Calculated properties

DFT (PBE) gives InAg₂ (P6₃/mmc) (pressurized to 5 GPa) a change in cell volume of -5.686 %.

DFT-LDA predicts that TlInCo₄ (P6̄m2) (pressurized to 2 GPa) has a change in cell volume of -1.098 %.

DFT (PBE) predicts that Ti8C5 (R-3m) (at 8 GPa) has a change in cell volume of -4.255 %.

r2SCAN meta-GGA predicts that Al4NPAs2 (R3m) (at 6 GPa) has a change in cell volume of -5.630 %.